Simulation summary

formula & space group & case & method & remark & result \\
\hline
TaMoS4 & P-6m2 & As substituting for S (next to 3 Mo), 1 in 16 & PBE+D3(BJ) & - & lattice constant a 3.240 Å; lattice constant c 11.88 Å; mean distance from the doped site to its 3 nearest neighbours 2.549 Å; change in volume per atom -0.219 % \\
Ni2GeSi & Pmn21 & (010) surface, 10.5 Å film & LDA & doubtful: it includes the strain energy of another functional's geometry & surface energy 2.18 J/m2 \\
Fe3Ge & Pm-3m & (111) surface, 8.3 Å film & GGA-PBE & doubtful: it includes the strain energy of another functional's geometry & surface energy 1.48 J/m2 \\
VSnS$_4$ & P2/m & - & LDA & not the ground state & density of states within about 0.4 eV of the Fermi level 0.540 states/eV per atom; largest spin moment on one atom 0.653 μB \\